Computed values

HSE06 ΔSCF on r2SCAN+rVV10 geometries run on hydroxylated monoclinic HfO2(-111), with 2.3 terminal OH and 2.3 bridging OH per nm², surface Hf atom (bonded to 7 O; 1.5 Å below the adsorbate-free surface's top heavy atom) beside intact adsorbed O3, coverage 0.76 per nm² (remark: its lab check passed, but had no case like this; less sure for a transition metal in a compound) finished: hafnium 4f7/2 core-electron binding energy shift (ΔCEBE) from the same level in the substrate = 0.35 eV